Simulation summary

[ωB97X-D3(BJ)] the gas-phase abstraction Pt(CH3)3Cp + F → Pt(CH2)(CH3)2Cp + HF: Hirshfeld charge on the Pt in the first product = 0.50 e, F-H distance (new bond in the second product) = 0.93 Å, F-H Mayer bond order (new bond in the second product) = 0.97, Hirshfeld charge on the F in the second product = -0.22 e